First-principles data

EAM (force field) gives Pd4Ag3 in C2/m a volume per atom of 16 Å³ per atom.
HSE06 predicts that RuFeIrSi in F-43m, No. 216 has a density of electronic states g(E) within roughly 0.4 eV on either side of the Fermi level of 0.421 states/eV per atom, a spin polarization P close to the Fermi level of -28.55 % and a maximum local spin moment of 3.604 μ_B.
PBEsol predicts that Si-site As in Mg2YSi2 in P2/m, No. 10 (1 in 12) has a ΔE_sub of -0.4 eV.
HSE06 gives Ag2Ga2S3O in C2, No. 5 a ρ_calc of 4.952 g/cm³, an average nearest-neighbor distance ⟨dNN⟩ of 2.181 Å, a unit-cell edge length a of 11.05 Å, a b-axis length of 5.793 Å, a lattice parameter c of 5.514 Å and a conventional unit cell angle β of 117.4 degrees.
LDA gives the (110) face of ScAgZn2 in Fm-3m, No. 225 (18.0 Å film) a density of electronic states g(E) within roughly 0.2 eV on either side of the Fermi level of 0.419 states/eV per atom.
HSE06 predicts that GaAl2P3 in P31m, No. 157 has a unit-cell edge length a of 6.689 Å, a lattice parameter c of 6.348 Å, a ρ_calc of 2.925 g/cm³, an average nearest-neighbor distance ⟨dNN⟩ of 2.367 Å and a shortest nearest-neighbor distance of 2.365 Å.
r2SCAN gives Ca substituting for Mg in Mg2Ga in P63/mmc (1 in 36) a density of electronic states g(E) within roughly 0.4 eV on either side of the Fermi level of 0.363 states/eV per atom.
HSE06 gives Zn substituting for Mg in MgZr2In in P4/mmm (1 in 8) a density of electronic states g(E) within roughly 0.4 eV on either side of the Fermi level of 0.663 states/eV per atom.
MACE-MPA-0 (machine-learned potential) gives the (11-20) face of Ag3Cu4 in R-3m, No. 166 (4.1 Å film) a surface energy of 1.0 J/m^2.
HSE12s predicts that In2ZrF6 in C2/m, No. 12 has a computed electronic band gap of 3.8 eV.
r2SCAN gives the (110) face of MgSc3Pd2 in P4/mmm, No. 123 (9.5 Å film) an E_vac − EF of 3.6 eV.
r2SCAN+D3(BJ) gives a 2D slab of AgSb2Te4 in R-3m, No. 166 (2 layers) an E_vac − EF of 4.9 eV.
PBEsol gives Sr2AuIn7 in Cmm2 a density of electronic states g(E) within roughly 0.4 eV on either side of the Fermi level of 0.307 states/eV per atom.
HSE12 gives the (110) surface of LaTl5Te4 in C2/m (8.9 Å film) a computed smallest direct gap of 1.958 eV.
r2SCAN+SOC gives a (110)-oriented slab of EuIn4 (about 9 Å thick) a net magnetization of 1.4 Bohr magnetons per atom.
r2SCAN predicts that AlGe2Sb in I-42d, No. 122 has a hole effective mass (harmonic mean over directions) of 0.089 mₑ, a polycrystalline shear modulus in the Voigt-Reuss-Hill approximation of 38.05 GPa, a modulus of elasticity (Hill average) of 93.89 GPa, an elastic stiffness constant C11 of 94.10 GPa, an elastic stiffness constant C12 of 42.10 GPa and an elastic stiffness constant C13 of 39.99 GPa.
r2SCAN predicts that the (110) face of Sc4RhGa3 in P4/mmm, No. 123 (7.0 Å film) has a density of electronic states g(E) within roughly 0.2 eV on either side of the Fermi level of 0.869 states/eV per atom.
PBEsol predicts that CaAu2In in P6_3/mmc, No. 194 has a lowest zone-center optical phonon frequency (negative if imaginary) of 48.39 cm⁻¹.
rVV10 gives Se-site Cl (site 1 of 2) in CuSe2Br in P2_1/c, No. 14 (1 in 16) a computed widest gap in the density of states around EF of 0.249 eV and a computed E_LUMO − E_HOMO of 0.062 eV.
M05 predicts that a neutral vacancy on the S sublattice (site 4 of 4) in CdHgSSe in Cm, No. 8 (32-atom cell) has a computed widest gap in the density of states around EF of 2.496 eV and a computed E_LUMO − E_HOMO of 2.496 eV.
PBEsol gives Co-site Rh in IrCoGa2 in P4/mmm, No. 123 (1 in 8) (remark: doubtful) a total spin magnetic moment of the cell of 1.795 μ_B.
mBEEF predicts that the (100) surface of Ni2CuAl in I4/mmm (3.7 Å film) has a density of electronic states g(E) within roughly 0.2 eV on either side of the Fermi level of 0.559 states/eV per atom.
SevenNet-l3i5 (machine-learned potential) predicts that Nb12Se3S in Fm-3 has a polycrystalline shear modulus in the Voigt-Reuss-Hill approximation of 57.24 GPa, a modulus of elasticity (Hill average) of 156.2 GPa, a maximum zone-centre vibrational frequency of the computational cell of 239.5 cm⁻¹, a mixing energy relative to Nb3S and Nb3Se in the Pm-3n structure of -1.575 meV per atom, a polycrystalline Poisson's ratio ν (Hill average) of 0.365 and a polycrystalline longitudinal sound velocity of 5.623 km/s.
rVV10 gives PtSnV2Se8 in C2/m, No. 12 a density of electronic states g(E) within roughly 0.4 eV on either side of the Fermi level of 0.629 states/eV per atom, a spin polarization P close to the Fermi level of 55.66 %, a polycrystalline shear modulus in the Voigt-Reuss-Hill approximation of 20.20 GPa, a modulus of elasticity (Hill average) of 52.61 GPa, a maximum local spin moment of 1.277 μ_B and a polycrystalline Poisson's ratio ν (Hill average) of 0.302.
PET-OMAD-S (machine-learned potential) gives the (10-10) face of Sc3PdAl3Si2 in P-62m, No. 189 (11.4 Å film) a surface energy of 1.5 J/m^2.
PBEsol+D3 gives the (101) face of SrGaAlSe4 in P4/nbm, No. 125 (7.2 Å film) an ionisation energy of 5.5 eV.
PBEsol gives a neutral Sn-on-Ge antisite in GeSi3C3Sn in Pm (32-atom cell, from the pure elements) an energy of formation of 1.7 eV.
r2SCAN+SOC predicts that a neutral F vacancy (5-fold site) in Cs2ZnF5 in P4/mmm (32-atom cell, from the pure elements) (remark: doubtful: it includes the strain energy of another functional's geometry) has an energy of formation of 0.5 eV.
PBEsol gives the (100) face of vanadium dioxide in P-1, No. 2 (4.6 Å film) an ionisation energy of 4.8 eV.
AK13 predicts that P-site Si (site 3 of 3) in Al3NP2 in P-4m2, No. 115 (1 in 16) (remark: doubtful) has a total spin magnetic moment of the cell of 0.335 μ_B and a maximum local spin moment of 0.088 μ_B.
vdW-DF-C09 gives the (10-11) face of SrLa2 in P-3m1, No. 164 (12.4 Å film) a surface energy of 1.0 J/m^2.
LDA predicts that the (100) surface of TiIn3 in I4/mmm (4.2 Å film) (remark: doubtful) has a density of electronic states g(E) within roughly 0.2 eV on either side of the Fermi level of 1.119 states/eV per atom.